First-principles data

Q: What does MACE-MPA-0 (machine-learned potential) give for monoclinic Bi₂SO₆ (No. 15)?
A: The Voigt–Reuss–Hill shear modulus is 38.15 GPa, the aggregate Young's modulus Y (VRH) is 102.8 GPa, the VRH Poisson's ratio is 0.347, the polycrystalline P-wave velocity is 4.612 km/s, the S-wave velocity of the polycrystalline material is 2.230 km/s and the θD from elastic constants is 316.3 K.